DFT results

| formula | space group | case | theory | remark | formation energy (E_F = E_g/2) [eV] |
|---|---|---|---|---|---|
| yavapaiite-type BaGe(PO4)2 | C2/m, No. 12 | point defect Sb_Ge, growth conditions giving the lowest defect formation energy | r2SCAN with HSE06 band edges | - | 0.51 |
| B-Nb2O5 | C2/c | O vacancy, site 8f at 0.11 0.45 0.97, in the growth that favours it most | r2SCAN with HSE06 band edges | further charges may be stable | -1.22 |
| orthorhombic LaInO3 | Pnma, No. 62 | point defect In_La, growth conditions giving the lowest defect formation energy | r2SCAN with HSE06 band edges | - | 0.98 |
| triclinic Sc11Nb3O24 | P1, No. 1 | point defect Sc_i, growth conditions giving the lowest defect formation energy | r2SCAN with HSE06 band edges | further charges may be stable | -0.56 |
| cubic Sc2O3 | Ia-3, No. 206 | point defect Mn_Sc, 24d site (0.29, 0, 0.25), growth conditions most favorable to the defect | r2SCAN with HSE06 band edges | - | 0.53 |
| Sr3Ga4O9 | P-1 | Mg on Ga's site, site 2i at 0.39 0.17 0.8, in the growth that favours it most | r2SCAN with HSE06 band edges | - | 0.72 |
| TeO3 | R-3c | Nb on Te's site, in equilibrium with the phases into which the crystal would decompose | r2SCAN with HSE06 band edges | - | 1.57 |
| ilmenite-type ZnSnO3 | R-3, No. 148 | point defect Cl_O, growth conditions giving the lowest defect formation energy | r2SCAN with HSE06 band edges | further charges may be stable | 0.47 |
| monoclinic SrLaMgTaO6 | Pc, No. 7 | point defect Ca_La, growth conditions giving the lowest defect formation energy | r2SCAN with HSE06 band edges | - | -0.40 |
| beta-Ga2O3 | C2/m, No. 12 | point defect W_Ga, most favourable growth environment for this defect, position 4i, (x, y, z) = (0.34, 0, 0.19) | r2SCAN with HSE06 band edges | - | -0.71 |
| orthorhombic ordered Ba0.25Sr0.75O | Cmmm, No. 65 | point defect Ba_i, growth conditions giving the lowest defect formation energy | r2SCAN with HSE06 band edges | - | 2.27 |
| Ca3HfZr2N6 | C2/m | Ca on Zr's site, in the growth that favours it most | r2SCAN with HSE06 band edges | further charges may be stable | 1.22 |